According to SOGGA, cubic Ir2HfMg (Fm-3m) has an electronic density of states near the Fermi level (within about 0.2 eV) of 0.084 states/eV per atom. According to DFT-LDA, Pt3AuInSn (P3m1) has an electronic density of states near the Fermi level (within about 0.2 eV) of 0.423 states/eV per atom. At the GGA-PBEsol level, ZrHfIr6 (P4/mmm) shows an electronic density of states near the Fermi level (within about 0.2 eV) of 0.708 states/eV per atom, a G_VRH of 167.2 GPa, a Young's modulus (Voigt–Reuss–Hill average) of 423.6 GPa, a C11 of 562.7 GPa, a C12 of 112.1 GPa and a C13 of 231.4 GPa. According to HSE, trigonal Ni2TiLaGe2 (P-3m1) has an electronic density of states near the Fermi level (within about 0.2 eV) of 0.412 states/eV per atom.